According to WC, ScNiGe (space group P-62m) has a calculated band gap of 0.0 eV.
At the HSEsol level, cubic distrontium silicide (-1.6% biaxial strain in the (001) plane) shows a calculated band gap of 0.6 eV.
At the HSE03 level, Al5PSb4 (space group R3m) (at 1.5 GPa) shows a calculated band gap of 0.8 eV.
According to r2SCAN+rVV10, L12 TiPd3 (space group Pm-3m) (+1.5% biaxial strain in the (111) plane, other dimensions held) has a calculated band gap of 0.0 eV.
According to rMS-RPBEl, P2O2Te (space group I4/mmm) has a calculated band gap of 0.0 eV.
According to HSEsol, SiGe (space group No. 95) (-1.2% uniaxial strain along [001]) has a calculated band gap of 0.7 eV. In the lab, Si0.5Ge0.5 (alloy, amorphous) shows an optical gap of 1.43 eV (film, hydrogenated a-Si,Ge:H, about 50 at.% Ge, magnetron sputtered, Tauc plot).
According to DFT-HSE06, Cd$_3$HgS$_3$Se (space group No. 160) has a calculated band gap of 1.5 eV.
At the HSE12s level, Ti5Cr (space group Cmmm) shows a calculated band gap of 0.0 eV.
At the DFT-HSE06 level, InGaAs$_2$O$_8$ (space group No. 5) shows a calculated band gap of 4.8 eV.
At the mBJ level, PbBiO$_2$F (space group No. 11) (+1.5% uniaxial strain along [001]) shows a calculated band gap of 3.3 eV.
At the GW (G0W0 from HSE06) level, PbCl4 (space group C2/c) (at 1.5 GPa) shows a calculated band gap of 3.9 eV.
At the RS-DDH level, wolframite-type indium orthovanadate (at 3 GPa) shows a calculated band gap of 3.1 eV.